Calculated properties

With PET-MAD-S 1.6 (machine-learned potential), we obtain for SrGaAl (P-6m2) a ΔHf of -0.47 eV atom⁻¹.

Calculations on RuNiSi2 (P21) with GGA-PBE (remark: doubtful: it includes the strain energy of another functional's geometry) yield a ΔHf of -0.54 eV atom⁻¹.

Calculations on an ultrathin sheet of Y2Bi2Se3Te3 (Cm) (1L) with r2SCAN+rVV10 (remark: doubtful: it includes the strain energy of another functional's geometry) yield a ΔHf of -1.10 eV atom⁻¹.

Calculations on ScGa2Al3N6 (C2/m) with GGA-PBEsol yield a ΔHf of -1.03 eV atom⁻¹.